Simulation summary

formula; system; functional; remark; result
the reaction CH3CH2CH2CH* → CH3CH2CH2C* + H* on Rh(111); -; harmonic transition-state theory on rev-vdW-DF2; this method missed its lab check on barriers; "base-10 logarithm of the forward reaction rate constant in s⁻¹ at 200 °C 13.0; base-10 logarithm of the forward reaction rate constant in s⁻¹ at 300 °C 13.0; base-10 logarithm of the forward reaction rate constant in s⁻¹ at 400 °C 13.0; log10 kb (s⁻¹ per site, unit coverages) at 300 °C 5.8"
dissociation of adsorbed Al(CH3) into adsorbed Al and CH3 on the Mo(110) surface; -; harmonic transition-state theory on r2SCAN+rVV10//rev-vdW-DF2; "the same calculation in rev-vdW-DF2 missed its lab check on barriers; the saddle is mainly another motion than the bond's breaking"; "base-10 logarithm of the forward reaction rate constant in s⁻¹ at 200 °C 4.3; base-10 logarithm of the forward reaction rate constant in s⁻¹ at 300 °C 5.5; base-10 logarithm of the forward reaction rate constant in s⁻¹ at 400 °C 6.3; log10 kb (s⁻¹ per site, unit coverages) at 300 °C 5.8"
reaction Ni(Me-amd)* → Ni* + Me-amd* on Ni/Si-terminated NiSi(111); Me-amd: N,N'-dimethylacetamidinate; harmonic transition-state theory on r2SCAN+rVV10//rev-vdW-DF2; the same calculation in rev-vdW-DF2 missed its lab check on barriers; "base-10 logarithm of the forward reaction rate constant in s⁻¹ at 200 °C 5.4; base-10 logarithm of the forward reaction rate constant in s⁻¹ at 300 °C 6.6; base-10 logarithm of the forward reaction rate constant in s⁻¹ at 400 °C 7.4; log10 kb (s⁻¹ per site, unit coverages) at 300 °C 6.2"
reaction RuCp2* → Ru(Cp)* + (Cp)* on Ru(0001) precovered with 3.8 NH per nm²; A = 1.59 nm²; harmonic transition-state theory on optB88-vdW//rev-vdW-DF2; "the same calculation in rev-vdW-DF2 missed its lab check on clean surfaces' barriers; the saddle is mainly another motion than the bond's breaking; may be too fast, as any rise to the separated fragments isn't counted"; "base-10 logarithm of the forward reaction rate constant in s⁻¹ at 200 °C -2.8; base-10 logarithm of the forward reaction rate constant in s⁻¹ at 300 °C -0.1; base-10 logarithm of the forward reaction rate constant in s⁻¹ at 400 °C 1.9; log10 of the reactive uptake coefficient at 300 °C, excluding site blocking by the layer -9.2"
Al(CH3CH(CH2)CH3)3Cl* → Al(CH3CH(CH2)CH3)2Cl* + CH3CH(CH2)CH3* on the Al-terminated RuAl(100) surface; -; harmonic transition-state theory on rev-vdW-DF2; "this method missed its lab check on barriers; only an estimate, as no saddle converged"; "base-10 logarithm of the forward reaction rate constant in s⁻¹ at 200 °C 5.0; base-10 logarithm of the forward reaction rate constant in s⁻¹ at 300 °C 6.5; base-10 logarithm of the forward reaction rate constant in s⁻¹ at 400 °C 7.6; log10 kb (s⁻¹ per site, unit coverages) at 300 °C 1.9"
the reaction Ni(CH2CHCH2)2* + H* → Ni(CH2CHCH2)* + CH3CHCH2* on Ni(111); -; harmonic transition-state theory on RPBE//rev-vdW-DF2; "the saddle is only one stage's, and another may be higher; DFT didn't follow the whole path"; "lg(kf/s⁻¹) at 200 °C, site-normalised, unit coverages 1.6; lg(kf/s⁻¹) at 300 °C, site-normalised, unit coverages 3.7; lg(kf/s⁻¹) at 400 °C, site-normalised, unit coverages 5.2; log10 kb (s⁻¹ per site, unit coverages) at 300 °C -1.8"
step in which adsorbed HfNCl2 and adsorbed H react to give adsorbed HfNCl and adsorbed HCl on Hf/N-terminated HfN(100); -; harmonic transition-state theory on optB88-vdW//rev-vdW-DF2; "the same calculation in rev-vdW-DF2 missed its lab check on barriers; the program warned about an electronic state; freeing the products takes more than this barrier; a much lower path may exist; only an estimate, as no saddle converged; a reactant or product has no intact minimum"; "lg(kf/s⁻¹) at 200 °C, site-normalised, unit coverages -20.6; lg(kf/s⁻¹) at 300 °C, site-normalised, unit coverages -14.6; lg(kf/s⁻¹) at 400 °C, site-normalised, unit coverages -10.4"
dissociation of CH2OH* into CHOH* and H* on N-terminated ε-TaN(10-11); -; harmonic transition-state theory on RPBE//rev-vdW-DF2; -; "base-10 logarithm of the forward reaction rate constant in s⁻¹ at 200 °C 5.1; base-10 logarithm of the forward reaction rate constant in s⁻¹ at 300 °C 6.5; base-10 logarithm of the forward reaction rate constant in s⁻¹ at 400 °C 7.4; log10 kb (s⁻¹ per site, unit coverages) at 300 °C 1.0"